| Compound | Space group | Method | CIE 1976 lightness | a* coordinate in CIELAB color space | CIE b* | C*ab |
|---|---|---|---|---|---|---|
| Zr4C3N | Pm-3m | DFT-r2SCAN | 65 | 1 | -2 | 2 |
| Al2ZnCu4Sc | R-3m | DFT-r2SCAN | 78 | 1 | 1 | 1 |
| Cu2LaAs2 | P4/nmm | DFT-r2SCAN | 77 | 0.00 | -2 | 2 |
| Pd12Ti3Mg | P4/mmm | DFT-r2SCAN | 84 | 5 | 3 | 6 |
| Ti2NH | P3m1 | DFT-r2SCAN | 79 | 1 | 3 | 3 |
| IrRh2HfB | P4/mmm | DFT-r2SCAN | 71 | 3 | -11 | 11 |
| Sc2HfZr6 | C2/m | DFT-r2SCAN | 81 | 0.00 | 3 | 3 |
| CoFeTi2 | P4/mmm | DFT-r2SCAN | 77 | 2 | 1 | 2 |